Mg2ZnS3 (Cc), Cd_Zn, sublattice concentration 1/6 | B3LYP | computed widest gap in the density of states around E_F: 4.358 eV | computed energy separation between the highest filled and lowest empty states: 4.358 eV
Mg3Y3AuAgCu (P3), neutral Cu-on-Mg antisite, 27-atom cell | r²SCAN | average outward relaxation of the first-neighbor shell around the defect: -0.072 Å | maximum atomic displacement in the host lattice: 0.167 Å
C8N4H24BrCl (P21) | GGA-PBEsol | G_Hill: 5.14 GPa | isotropic Young's modulus in the Voigt–Reuss–Hill (VRH) scheme: 13.13 GPa | highest Γ-point phonon frequency of the simulation cell: 3227 cm^-1 | ΔH_mix relative to C4N2H12Br (P21/c) and C4N2H12Cl (P21/c): 0.276 meV atom⁻¹ | Poisson's ratio (Hill): 0.278 | speed of sound (longitudinal, polycrystalline): 3.396 km/s
(001) Ti6Ru5Ir surface (Immm), slab thickness = 19.4 Å | r²SCAN | E_surf: 2.68 J m-2
HfTiV3Mo2 (C2/m) | PET-MAD-S 1.6 (machine-learned potential) | G_Hill: 30.33 GPa | isotropic Young's modulus in the Voigt–Reuss–Hill (VRH) scheme: 85.31 GPa | highest Γ-point phonon frequency of the simulation cell: 255.9 cm^-1 | ΔH_mix relative to Ti2V3Mo2 (R-3m) and Hf2V3Mo2 (R-3m): 5.801 meV atom⁻¹ | Poisson's ratio (Hill): 0.406 | speed of sound (longitudinal, polycrystalline): 4.713 km/s
Sr3Ni4Cu4 (I-42m), Ca_Sr, sublattice concentration 1/9 | r²SCAN | ΔE_sub: -0.15 eV
(11-20) trigonal Li2ZrF6 surface, slab thickness = 7.5 Å | r²SCAN | mean nearest-neighbour distance: 1.892 Å | slab thickness between the outermost nuclei: 6.408 Å | minimum interatomic distance: 1.716 Å
BaCdOPo (P63mc), Ba_i (q = 0), supercell size: 32 atoms | GGA-PBEsol | computed widest gap in the density of states around E_F: 0.701 eV | computed energy separation between the highest filled and lowest empty states: 0.000 eV
Sc6Sn2O (Fm-3m) | r²SCAN | volume per atom: 19.9 Å³ per atom
(110) ZrAg5 surface (C2/m), slab thickness = 11.0 Å | HSE (remark: doubtful: it includes the strain energy of another functional's geometry) | E_surf: 1.23 J m-2
IrPd8 (I4/mmm) | GGA-PBEsol | stiffness matrix element C33: 280.4 GPa | stiffness matrix element C44: 93.91 GPa | Poisson's ratio (Hill): 0.359 | speed of sound (longitudinal, polycrystalline): 4.852 km/s | polycrystalline transverse sound velocity: 2.272 km/s | θ_D from elastic constants: 312.6 K
geikielite (MgTiO3) (R-3), Ag substituting for Mg, 1 in 8 | BLYP | M_tot per cell: 1 μ_B | largest on-site spin moment: 0.400 μ_B
(010) IrPdSi2 surface (P21/m), slab thickness = 5.3 Å | DFT-LDA (remark: doubtful: it includes the strain energy of another functional's geometry) | E_surf: 2.08 J m-2
(001) Ti5In6 surface (Immm), slab thickness = 19.8 Å | PET-OMat-S (machine-learned potential) | E_surf: 1.16 J m-2
HfNb3V2N6 (P3m1), Pb_Hf, sublattice concentration 1/4 | r2SCAN+SOC | density of states N(E) averaged over approximately E_F ± 0.4 eV: 0.325 states/eV per atom
(100) VNi8 surface (I4/mmm), slab thickness = 11.1 Å | r²SCAN (remark: doubtful) | E_surf: 2.59 J m-2
Sr3InCrO6 (R-3c), Tl_In, sublattice concentration 1/4 | PBEsol+DMFT (remark: not the ground state) | largest lasting magnetic moment of any d shell in the paramagnetic regime: 2.916 μ_B | maximum instantaneous local moment of a d shell: 3.056 μ_B
BaYPt2 (P4/mmm), (110) surface, 5.0 Å film | DFT-LDA (remark: doubtful: it includes the strain energy of another functional's geometry) | E_surf: 0.90 J m-2
Ca3Ga4Al2 (C2/m), neutral Ca vacancy (12-fold site), 27-atom cell | HSE | density of states N(E) averaged over approximately E_F ± 0.4 eV: 0.298 states/eV per atom
Cr3PdN (R-3m), Ni_Pd, sublattice concentration 1/7 | r²SCAN (remark: doubtful: it includes the strain energy of another functional's geometry) | ΔE_sub: -1.32 eV
(101) ScTe4 surface (P4/mcc), slab thickness = 9.7 Å | r2SCAN+SOC | ionisation energy: 5.17 eV
AgInSiSe4 (I-4), Hf_In, sublattice concentration 1/5 | mBJ | computed widest gap in the density of states around E_F: 1.655 eV | computed energy separation between the highest filled and lowest empty states: 0.422 eV
δ-Pd2Al3 (P-3m1), W substituting for Al (6-fold site), 2.38% W | HSE | density of states N(E) averaged over approximately E_F ± 0.4 eV: 0.217 states/eV per atom
(100) MnCoNi2 surface (I4/mmm), slab thickness = 3.5 Å | DFT-LDA (remark: doubtful: it includes the strain energy of another functional's geometry) | E_surf: 3.23 J m-2
Cd4HfSn3O12 (P-1) | r²SCAN | Hf–neighbour distance averaged over the 6 closest atoms: 2.076 Å
CaTcF6 (Fm-3m) | GGA-PBEsol | Poisson's ratio (Hill): 0.331
Sc6PtP2Se3 (P-1), Pt_P (q = 0), supercell size: 36 atoms | r2SCAN+D3(BJ) | density of states N(E) averaged over approximately E_F ± 0.4 eV: 0.484 states/eV per atom
LiO2Cl (P42/ncm), sheet, 1 layer | DFT-LDA | computed band gap: 3.43 eV
Ag5Al6 (C2/m), (100) surface, 9.3 Å film | MS0 | density of states N(E) averaged over approximately E_F ± 0.2 eV: 0.254 states/eV per atom
(010) NbPd2 surface (Immm), slab thickness = 11.7 Å | HSE | density of states N(E) averaged over approximately E_F ± 0.2 eV: 0.587 states/eV per atom
(110) Sr2Mn2SnO8 surface (C2/m), slab thickness = 10.4 Å | r²SCAN | E_surf: 0.89 J m-2
Hf4CuGa (P4/mcc) | GGA-PBEsol | density of states N(E) averaged over approximately E_F ± 0.4 eV: 1.116 states/eV per atom | stiffness matrix element C11: 167.3 GPa | stiffness matrix element C12: 115.8 GPa | stiffness matrix element C13: 113.0 GPa | stiffness matrix element C33: 125.8 GPa | stiffness matrix element C44: 43.44 GPa